Relaxed structures from a DFT study of Zr on La's site next to a vacancy of La in La2O3 (P-3m1)

They can include metastable forms, forms that only their symmetry keeps from distorting, and reference structures, such as a clean host or a free molecule. Many lattices were held, and may come from another functional. Learned potentials proposed many of the starting structures, and made any amorphous part.

A supercell with the defect (46 La, 72 O and 1 Zr atoms, charge -2), relaxed in r2SCAN:
119
Lattice="0 13.6321 0 11.8057 -6.816 0 0 -6.816 -12.254" pbc="T T T"
O 7.808 -6.85 -12.239
O 5.789 -3.49 -12.248
O 1.892 -3.134 -12.209
O 3.971 -0.073 -12.242
O 7.812 -0.065 -12.177
O 2.251 3.329 -12.178
O 5.936 3.378 -12.228
O 4.081 -6.926 -12.131
O 9.561 -3.488 -12.09
La 0 2.398 -10.875
La 2.026 5.771 -10.888
La 0.118 -4.466 -10.787
La 9.708 -1.212 -10.801
La 7.876 2.218 -10.79
La 5.929 -7.991 -10.726
La 9.877 -7.947 -10.724
La 3.988 -4.575 -10.733
La 7.878 -4.579 -10.735
La 1.955 -1.112 -10.717
La 5.852 -1.145 -10.734
La 3.923 2.301 -10.749
O 9.93 1.111 -10.254
O 11.803 -2.126 -10.241
O 7.946 -9.142 -10.089
O 9.893 -5.688 -10.101
O 5.902 1.11 -10.089
O 1.913 1.177 -10.108
O 11.804 -9.028 -10.018
O 5.917 -5.731 -10.028
O 2.036 -5.631 -10.005
O 3.905 -2.302 -10.038
O 7.795 -2.293 -10.039
O 3.948 4.563 -10.04
O 11.794 -4.381 -8.441
O 9.775 -1.128 -8.365
O 7.863 2.197 -8.394
O 4.027 -4.578 -8.28
O 7.886 -4.55 -8.26
O 0.02 -4.495 -8.265
O 5.872 -1.135 -8.26
O 3.928 2.274 -8.277
O 1.976 5.708 -8.324
O 5.951 -8.001 -8.243
O 9.85 -7.944 -8.222
O 1.953 -1.107 -8.21
La 9.905 -5.637 -7.671
La 11.797 -2.16 -7.741
La 5.89 1.128 -7.66
La 1.893 1.2 -7.696
La 9.868 1.168 -7.697
La 3.922 4.558 -7.658
La 5.952 -5.728 -7.617
La 3.91 -2.315 -7.619
La 7.841 -2.277 -7.617
La 7.923 4.463 -7.637
La 1.999 7.991 -7.626
La 0.005 -2.258 -7.515
O 0.003 0.363 -6.273
O 9.622 3.228 -6.262
O 2.182 -3.497 -6.231
O 11.751 0.022 -6.174
O 5.943 -3.412 -6.071
O 9.848 -3.339 -6.133
O 7.791 -0.015 -6.073
O 5.891 3.319 -6.095
O 1.958 3.445 -6.13
O 3.975 6.749 -6.086
O 7.905 -6.798 -6.031
O 3.901 0.027 -6.027
O 11.791 -9.024 -4.829
La 11.8 -4.43 -4.721
La 3.901 2.244 -4.651
La 9.788 -7.871 -4.555
La 3.97 -4.558 -4.634
La 7.874 -4.546 -4.596
La 2.012 -1.092 -4.633
La 5.888 -1.143 -4.589
La 9.815 -1.105 -4.623
La 7.812 2.236 -4.621
La 11.778 2.273 -4.59
La 5.902 5.643 -4.593
La 1.996 5.698 -4.623
O 3.908 -2.297 -3.962
O 11.804 -2.182 -3.964
O 1.901 1.179 -3.966
O 9.794 1.155 -3.976
O 7.878 4.511 -3.974
O 1.983 7.976 -4.027
O 9.893 -5.58 -3.942
O 7.868 -2.281 -3.928
O 5.796 1.138 -3.872
O 3.933 4.468 -3.912
O 5.94 7.912 -3.936
O 11.795 2.178 -2.264
O 0.177 2.286 -2.263
O 5.892 -1.171 -2.166
O 9.817 -1.088 -2.181
O 2.152 -0.823 -2.245
O 7.808 2.244 -2.166
O 5.894 5.633 -2.157
O 2.003 5.743 -2.218
O 9.709 5.831 -2.207
O 3.974 9.07 -2.199
O 7.918 -4.575 -2.112
O 3.627 2.122 -1.985
Zr 1.837 1.105 -1.801
La 9.952 -5.644 -1.544
La 3.88 -2.277 -1.514
La 7.889 -2.263 -1.491
La 5.839 1.093 -1.464
La 9.848 1.199 -1.534
La 3.877 4.529 -1.466
La 7.922 4.531 -1.528
La 0.022 4.62 -1.519
La 5.911 7.914 -1.503
La 1.934 8.033 -1.545
O 0.65 0.572 -0.178
O 9.954 -3.343 -0.09
O 0.006 6.825 -0.047

A supercell with the defect (94 La, 144 O and 1 Zr atoms, charge -2), relaxed in r2SCAN:
239
Lattice="-11.8057 0 -12.254 11.8057 0 -12.254 -11.8057 -13.6321 0" pbc="T T T"
La -5.902 -7.962 -22.999
La -3.942 -4.553 -23.003
La -2.073 -1.226 -23.044
O 0 -2.176 -22.456
O -9.766 -12.468 -22.261
O -7.858 -9.101 -22.315
O -5.926 -5.725 -22.333
O -3.993 -2.27 -22.278
O -2.006 -1.136 -20.593
O 1.966 -1.12 -20.569
O -7.828 -11.355 -20.514
O -11.792 -11.345 -20.543
O -5.882 -7.971 -20.547
O -9.82 -7.946 -20.51
O -3.932 -4.548 -20.527
La -13.733 -12.497 -19.953
La 0.005 -2.218 -19.957
La -9.813 -12.489 -19.889
La -11.804 -9.068 -19.88
La -7.86 -9.087 -19.882
La -3.914 -9.087 -19.9
La -5.893 -5.703 -19.896
La -1.935 -5.642 -19.93
La -3.965 -2.272 -19.87
O -13.798 -10.246 -18.382
O -9.83 -10.224 -18.361
O -11.825 -6.827 -18.361
O -7.822 -6.826 -18.379
O -3.92 -6.84 -18.363
O -5.893 -3.401 -18.373
O -1.959 -3.383 -18.378
O 1.936 -3.384 -18.386
O -0.046 -0.001 -18.402
O 3.93 0.001 -18.355
O -15.782 -13.605 -18.342
O -5.871 -10.225 -18.346
La -15.765 -11.38 -16.854
La -11.821 -11.358 -16.874
La -7.872 -11.362 -16.866
La -3.931 -11.36 -16.855
La -13.793 -7.952 -16.871
La -5.891 -7.962 -16.867
La -9.839 -7.948 -16.873
La -1.985 -7.919 -16.885
La -7.843 -4.553 -16.894
La -3.93 -4.538 -16.872
La 0.001 -4.508 -16.888
La -5.922 -1.129 -16.852
La -1.975 -1.129 -16.873
La 1.971 -1.138 -16.873
La 5.909 -1.139 -16.867
O -9.812 -5.678 -16.255
O -13.787 -12.49 -16.194
O -9.854 -12.495 -16.217
O -5.895 -12.494 -16.196
O -15.753 -9.107 -16.194
O -11.815 -9.087 -16.218
O -7.871 -9.09 -16.209
O -3.919 -9.096 -16.187
O 0.003 -9.015 -16.246
O -5.868 -5.696 -16.212
O -1.96 -5.656 -16.217
O 1.964 -5.661 -16.232
O -7.895 -2.28 -16.22
O -3.95 -2.264 -16.214
O 3.936 -2.275 -16.218
O -0.005 -2.246 -16.202
O -17.782 -12.469 -16.144
O 1.989 -7.921 -14.465
O -11.813 -4.644 -14.516
O -7.843 -4.543 -14.458
O -9.663 -0.824 -14.476
O -15.779 -11.381 -14.403
O -11.814 -11.352 -14.422
O -7.87 -11.37 -14.424
O -3.887 -11.386 -14.376
O -5.893 -7.963 -14.418
O -13.789 -7.942 -14.419
O -9.84 -7.933 -14.432
O -1.967 -7.928 -14.443
O -3.932 -4.538 -14.42
O 0.003 -4.527 -14.437
O 3.935 -4.543 -14.43
O -5.923 -1.148 -14.428
O -1.982 -1.133 -14.425
O 1.978 -1.131 -14.431
O 5.914 -1.146 -14.43
La -13.793 -12.496 -13.758
La -9.845 -12.495 -13.767
La -5.89 -12.508 -13.761
La -1.859 -12.478 -13.796
La -15.751 -9.095 -13.76
La -11.809 -9.063 -13.78
La -7.877 -9.079 -13.769
La -3.909 -9.086 -13.758
La 0.021 -9.046 -13.777
La -5.907 -5.68 -13.768
La -1.957 -5.665 -13.764
La 1.961 -5.664 -13.769
La -13.747 -5.621 -13.795
La -9.869 -5.606 -13.798
La -7.93 -2.272 -13.764
La -3.951 -2.267 -13.755
La -0.003 -2.259 -13.757
La 3.945 -2.273 -13.762
La 7.933 -2.272 -13.783
La -17.772 -12.526 -13.723
O -17.765 -10.275 -12.281
O -13.778 -10.233 -12.268
O -9.84 -10.222 -12.274
O -5.904 -10.245 -12.258
O -1.877 -10.171 -12.319
O -11.809 -6.781 -12.283
O -3.922 -6.826 -12.258
O 0.009 -6.819 -12.297
O 3.911 -6.84 -12.259
O -1.952 -3.397 -12.26
O 1.955 -3.397 -12.264
O -3.968 -0.002 -12.266
O 0.003 -0.012 -12.27
O 3.948 -0.005 -12.255
O 1.926 -10.003 -12.188
O -7.846 -6.858 -12.248
O -15.776 -6.847 -12.233
O -9.556 -3.489 -12.158
O -5.881 -3.413 -12.24
O 5.843 -3.42 -12.22
O 7.82 -0.048 -12.179
O -14.049 -3.486 -12.089
O -7.739 -0.079 -12.127
La -11.806 -4.448 -10.862
La -9.792 -1.073 -10.879
La -7.868 -11.359 -10.754
La -3.908 -11.404 -10.78
La -11.809 -11.323 -10.78
La 0.113 -11.308 -10.789
La -5.904 -7.972 -10.762
La -13.782 -7.907 -10.782
La -9.834 -7.905 -10.783
La -19.654 -11.377 -10.746
La -15.73 -11.37 -10.738
La -1.962 -7.95 -10.735
La 1.978 -7.941 -10.72
La -3.952 -4.557 -10.748
La -7.883 -4.521 -10.747
La 0 -4.52 -10.712
La 3.946 -4.545 -10.748
La -1.954 -1.153 -10.713
La -5.904 -1.14 -10.716
La 1.945 -1.142 -10.722
La 5.876 -1.138 -10.74
O -1.886 -12.536 -10.224
O -13.761 -12.506 -10.1
O -9.851 -12.495 -10.109
O -5.899 -12.486 -10.088
O -15.735 -9.1 -10.106
O -7.885 -9.092 -10.098
O -3.919 -9.121 -10.115
O -11.809 -9.04 -10.137
O -13.735 -5.665 -10.096
O -9.883 -5.661 -10.1
O -5.898 -5.721 -10.089
O -1.956 -5.674 -10.086
O 1.955 -5.646 -10.067
O -3.903 -2.287 -10.063
O -0.002 -2.269 -10.067
O 3.901 -2.273 -10.068
O -17.684 -12.484 -10.05
O -0.002 -9.034 -10.036
O -7.855 -2.251 -10.033
O -11.807 -11.276 -8.373
O -11.809 -4.46 -8.378
O -15.722 -11.352 -8.295
O -7.867 -11.359 -8.309
O -3.901 -11.395 -8.348
O -5.903 -7.99 -8.309
O -1.992 -7.961 -8.284
O -13.779 -7.923 -8.331
O -9.834 -7.926 -8.322
O -7.882 -4.556 -8.266
O -3.983 -4.582 -8.337
O 3.981 -4.564 -8.334
O 5.878 -1.117 -8.268
O -0.005 -4.514 -8.242
O -5.884 -1.132 -8.241
O -1.941 -1.142 -8.239
O 1.935 -1.134 -8.245
La -9.879 -12.475 -7.666
La -5.896 -12.486 -7.653
La -7.885 -9.089 -7.661
La -3.929 -9.11 -7.654
La -11.813 -9.034 -7.694
La -5.916 -5.711 -7.654
La -9.884 -5.643 -7.679
La -17.679 -12.492 -7.619
La -13.733 -12.483 -7.64
La -1.988 -5.662 -7.622
La 1.988 -5.646 -7.619
La -7.881 -2.26 -7.647
La -3.911 -2.321 -7.615
La 3.911 -2.309 -7.628
La -0.004 -2.276 -7.494
O -11.791 -13.33 -6.238
O -13.763 -10.175 -6.15
O -11.807 -6.737 -6.201
O -2.179 -3.55 -6.24
O 2.179 -3.51 -6.241
O -15.702 -13.584 -6.058
O -7.916 -13.588 -6.055
O -5.907 -10.267 -6.12
O -9.82 -10.209 -6.137
O -7.872 -6.883 -6.095
O -3.976 -6.861 -6.124
O -5.912 -3.446 -6.104
O 0.001 -2.237 -4.795
La -11.806 -11.275 -4.71
La -7.907 -11.383 -4.636
La -5.92 -7.98 -4.603
La -9.806 -7.929 -4.632
La -3.969 -4.559 -4.638
La -0.013 -4.566 -4.581
La -7.865 -4.543 -4.629
La 1.999 -1.095 -4.611
La -1.994 -1.074 -4.546
O -5.938 -5.722 -3.951
O -2.006 -5.692 -3.986
O -3.931 -2.284 -3.984
O -9.895 -12.455 -3.944
O -13.719 -12.404 -3.94
O -7.879 -9.162 -3.908
O -11.625 -11.355 -2.251
O -3.965 -4.554 -2.19
O -2.075 -0.996 -2.205
O -5.931 -7.981 -2.148
O -8.165 -11.507 -1.993
Zr -9.962 -12.532 -1.775
La -7.928 -9.11 -1.472
La -5.908 -5.696 -1.514
O -11.181 -13.076 -0.168

A supercell with the defect (95 La, 144 O and 1 Zr atoms, charge +1), relaxed in r2SCAN:
240
Lattice="-11.8057 0 -12.254 11.8057 0 -12.254 -11.8057 -13.6321 0" pbc="T T T"
La -5.913 -7.947 -22.995
La -3.947 -4.563 -23
La -2.053 -1.182 -22.981
O -0.016 -2.222 -22.405
O -9.839 -12.467 -22.267
O -7.854 -9.072 -22.308
O -5.91 -5.686 -22.338
O -3.961 -2.291 -22.319
O -2.001 -1.142 -20.559
O -11.812 -11.351 -20.544
O -7.864 -11.35 -20.545
O -9.838 -7.945 -20.528
O -5.891 -7.949 -20.544
O -3.936 -4.552 -20.548
O 1.968 -1.135 -20.545
La -13.749 -12.494 -19.916
La -9.838 -12.485 -19.875
La -11.809 -9.085 -19.882
La -7.866 -9.085 -19.882
La -3.944 -9.103 -19.899
La -5.902 -5.686 -19.885
La -1.97 -5.68 -19.893
La -3.962 -2.287 -19.867
La 0 -2.253 -19.913
O -13.788 -10.23 -18.38
O -9.838 -10.224 -18.373
O -5.888 -10.229 -18.381
O -7.861 -6.806 -18.373
O -3.93 -6.821 -18.375
O -5.898 -3.397 -18.383
O -1.978 -3.406 -18.373
O 1.968 -3.411 -18.387
O -0.026 -0.008 -18.392
O 3.961 -0.007 -18.391
O -15.792 -13.616 -18.335
La -15.761 -11.368 -16.857
La -11.813 -11.36 -16.867
La -7.864 -11.359 -16.867
La -3.916 -11.368 -16.856
La -13.78 -7.956 -16.869
La -9.839 -7.953 -16.873
La -5.897 -7.955 -16.869
La -1.967 -7.959 -16.863
La -7.865 -4.551 -16.876
La -3.933 -4.544 -16.86
La -0.002 -4.541 -16.875
La -1.975 -1.134 -16.867
La 1.967 -1.142 -16.871
La 5.91 -1.133 -16.867
La -5.911 -1.111 -16.845
O -13.788 -12.49 -16.2
O -9.838 -12.499 -16.221
O -5.889 -12.49 -16.201
O -15.744 -9.098 -16.195
O -11.808 -9.089 -16.212
O -7.869 -9.089 -16.212
O -3.933 -9.098 -16.196
O 0 -9.12 -16.201
O -9.839 -5.675 -16.213
O -5.901 -5.682 -16.21
O -1.967 -5.687 -16.21
O 1.967 -5.686 -16.225
O -7.872 -2.271 -16.208
O -3.961 -2.259 -16.194
O -0.003 -2.269 -16.212
O 3.938 -2.269 -16.212
O -17.772 -12.458 -16.145
O -9.837 -1.039 -14.514
O -15.789 -11.378 -14.391
O -11.811 -11.363 -14.421
O -7.866 -11.363 -14.421
O -3.887 -11.378 -14.39
O -13.78 -7.955 -14.421
O -5.896 -7.954 -14.42
O -1.951 -7.963 -14.419
O -9.838 -7.949 -14.427
O 1.968 -7.943 -14.444
O -11.809 -4.534 -14.427
O -7.867 -4.533 -14.428
O -3.932 -4.542 -14.421
O 0.002 -4.543 -14.429
O 3.933 -4.544 -14.429
O -5.936 -1.1 -14.354
O -1.972 -1.134 -14.424
O 1.968 -1.134 -14.426
O 5.908 -1.134 -14.424
La -17.805 -12.453 -13.753
La -13.788 -12.494 -13.764
La -9.838 -12.495 -13.769
La -5.888 -12.493 -13.764
La -1.87 -12.452 -13.753
La -15.75 -9.09 -13.763
La -11.806 -9.087 -13.766
La -7.87 -9.087 -13.766
La -3.925 -9.089 -13.763
La 0.036 -9.104 -13.758
La -13.776 -5.683 -13.766
La -9.838 -5.68 -13.771
La -5.901 -5.682 -13.766
La -1.959 -5.687 -13.768
La 1.968 -5.677 -13.767
La -11.778 -2.275 -13.778
La -7.898 -2.275 -13.778
La -3.936 -2.269 -13.757
La -0.001 -2.272 -13.767
La 3.937 -2.272 -13.767
La 7.873 -2.268 -13.758
O -23.193 -13.476 -12.497
O -20.095 -13.476 -12.496
O -17.808 -10.249 -12.323
O -13.779 -10.229 -12.258
O -9.838 -10.216 -12.255
O -5.897 -10.229 -12.258
O -1.868 -10.247 -12.321
O -15.741 -6.814 -12.251
O -11.804 -6.805 -12.259
O -7.872 -6.805 -12.26
O -3.935 -6.813 -12.251
O 0.006 -6.82 -12.259
O 3.93 -6.82 -12.259
O -1.967 -3.406 -12.256
O 1.968 -3.405 -12.257
O 5.903 -3.406 -12.256
O -9.838 -3.342 -12.346
O -13.785 -3.407 -12.246
O -5.891 -3.406 -12.246
O -3.919 -0.029 -12.21
O -0.005 -0.003 -12.247
O 3.94 -0.003 -12.247
O 7.855 -0.029 -12.21
O 1.967 -10.068 -12.108
La -15.756 -11.388 -10.761
La -11.81 -11.351 -10.753
La -7.866 -11.351 -10.753
La -3.921 -11.389 -10.762
La -19.743 -11.316 -10.775
La 0.067 -11.316 -10.775
La -13.784 -7.957 -10.751
La -5.892 -7.956 -10.752
La -11.821 -4.529 -10.753
La -7.855 -4.528 -10.753
La -9.838 -1.06 -10.792
La -9.838 -7.94 -10.747
La -1.957 -7.947 -10.742
La 1.968 -7.946 -10.728
La -3.924 -4.563 -10.747
La 0.003 -4.54 -10.746
La 3.932 -4.541 -10.746
La -5.817 -1.181 -10.727
La -1.951 -1.127 -10.748
La 1.968 -1.133 -10.748
La 5.886 -1.128 -10.748
O -17.771 -12.527 -10.176
O -1.905 -12.528 -10.175
O -7.855 -2.221 -10.152
O -13.78 -12.486 -10.088
O -9.838 -12.491 -10.097
O -5.897 -12.486 -10.088
O -15.759 -9.111 -10.113
O -11.808 -9.076 -10.088
O -7.868 -9.075 -10.088
O -3.917 -9.11 -10.114
O -0.016 -9.073 -10.052
O -13.769 -5.678 -10.087
O -9.838 -5.654 -10.104
O -5.908 -5.678 -10.087
O -1.961 -5.686 -10.084
O 1.968 -5.653 -10.073
O -3.91 -2.29 -10.065
O 0.008 -2.272 -10.08
O 3.927 -2.272 -10.08
O -15.771 -11.384 -8.329
O -3.905 -11.383 -8.33
O -11.808 -11.347 -8.306
O -7.867 -11.347 -8.306
O -13.786 -7.957 -8.308
O -9.838 -7.952 -8.284
O -5.889 -7.956 -8.308
O -1.978 -7.949 -8.29
O -3.934 -4.551 -8.294
O -11.806 -4.522 -8.314
O -7.868 -4.521 -8.314
O -0.005 -4.54 -8.292
O 3.941 -4.539 -8.291
O -5.869 -1.141 -8.305
O -1.957 -1.124 -8.291
O 1.968 -1.133 -8.282
O 5.893 -1.125 -8.291
La -17.733 -12.494 -7.662
La -9.837 -12.486 -7.668
La -7.871 -2.253 -7.659
La -13.78 -12.483 -7.642
La -5.895 -12.482 -7.642
La -11.823 -9.078 -7.648
La -7.852 -9.078 -7.647
La -3.926 -9.102 -7.646
La -9.837 -5.665 -7.65
La -5.9 -5.679 -7.638
La -1.968 -5.686 -7.631
La 1.968 -5.675 -7.637
La -3.907 -2.286 -7.613
La -0.005 -2.278 -7.649
La 3.941 -2.278 -7.648
O -15.691 -13.618 -6.081
O -11.787 -13.596 -6.097
O -7.89 -13.594 -6.098
O -9.838 -10.302 -6.072
O -13.792 -10.238 -6.141
O -5.884 -10.238 -6.141
O -11.813 -6.827 -6.133
O -7.864 -6.828 -6.133
O -3.94 -6.821 -6.121
O -0.009 -6.806 -6.119
O -5.892 -3.405 -6.118
O -1.973 -3.397 -6.129
O 1.968 -3.399 -6.122
La 1.967 -1.166 -4.702
La -11.749 -11.377 -4.616
La -7.929 -11.379 -4.615
La -9.839 -7.952 -4.618
La -5.904 -7.96 -4.609
La -0.007 -4.552 -4.622
La -7.869 -4.541 -4.62
La -3.938 -4.543 -4.606
La -1.959 -1.111 -4.592
O -5.905 -5.687 -3.956
O -1.971 -5.682 -3.956
O 0.001 -2.271 -3.954
O -9.84 -12.582 -3.857
O -13.711 -12.458 -3.892
O -7.872 -9.12 -3.947
O -3.91 -2.258 -3.94
O -5.919 -7.964 -2.165
O -3.938 -4.543 -2.167
O -11.528 -11.446 -2.11
O -8.15 -11.446 -2.109
O -1.934 -1.1 -2.099
Zr -9.838 -12.699 -1.682
La -7.906 -9.104 -1.504
La -5.911 -5.687 -1.513
